Calculated properties

The recoil ejection of Cl from the surface of Cl-substituted Si(100)-(2×1):OH,H (3.4 Cl/nm² replacing OH, originally one OH and one H per dimer with every OH on the same side of the row) (kick along the outward normal to the Cl atom, which has 1 Cl-Si bond to the surface and is outermost, 1.18 nm² cell at 0 K) was studied in RPBE on r2SCAN geometries (remark: the same calculation in r2SCAN missed its lab check on differences between elements' cohesive energies), where its vertical dissociation energy for removing a neutral chlorine atom at fixed geometry equals 3.87 eV.